DFT results

| Compound | Space group | Case | Functional | Remark | Result |
|---|---|---|---|---|---|
| WZrS<sub>4</sub> | P-6m2, No. 187 | - | GFN1-xTB (tight binding) | doubtful: it relaxed to a cell whose proportions differ from the given one's by over 8% | G<sub>Hill</sub> 24.43 GPa; E<sub>Hill</sub> 64.31 GPa; C<sub>11</sub> 148.8 GPa; C<sub>12</sub> 57.86 GPa; C<sub>13</sub> 18.49 GPa |
| Ga<sub>2</sub>Sb<sub>2</sub>PAs<sub>3</sub> | Cm, No. 8 | - | PBE+D4 | doubtful: it includes the strain energy of another functional's geometry | E<sub>form</sub> -0.05 eV/atom |
| YHfZr<sub>3</sub>AlN<sub>2</sub> | P3m1, No. 156 | at 10 GPa | MACE-MPA-0 (machine-learned potential) | - | V/N 16.6 Å3/atom |
| Al4PAs3 | Pmm2 | - | revPBE | - | V/N 23.2 Å3/atom |